Simulation summary

on Cu(111), the step Cu(cyclo-CH2CH2CHCHCH2CHCHCH)(a) → Cu(a) + cyclo-CH2CH2CHCHCH2CHCHCH(a); optB88-vdW//rev-vdW-DF2 (remark: this method puts whole depositions too far uphill); reaction energy for separately adsorbed reactants and products 0.40 eV
formation of adsorbed 1,3-cyclohexadiene and H* from cyclo[CH2CH2CH2CHCHCH]* on Rh(211), chd: 1,3-cyclohexadiene; r²SCAN+rVV10//rev-vdW-DF2 (remark: not checked against measurements; the slab's lower magnetic state isn't used); reaction energy for separately adsorbed reactants and products -0.42 eV
*SiFI2 → *SiFI + *I on TaSi2(10-12) (Si-terminated); r²SCAN+rVV10//rev-vdW-DF2 (remark: not checked against measurements; the surface itself rearranges); reaction energy for separately adsorbed reactants and products -0.42 eV
a-Ta3N5, reaction Ta-N + HF → Ta-F + H-N of one molecule with one Ta-N bond, for one 2.08 Å Ta–N bond chosen for its low-energy transition state, attacked Ta coordinated by 6 N, leaving N by 3 Ta, Ta–N–Ta angles 90° and 100° to that bond; rev-vdW-DF2 on r²SCAN+rVV10 geometries (remark: the same calculation in r2SCAN+rVV10 missed its lab check on reaction energies; a learned potential made the glass; the search is unsure in glasses with a metal; the molecule falls apart with no barrier; the attacked bond doesn't fully break); energy change on reaction, starting from the free gas and the gas-free glass (negative when favoured) -1.09 eV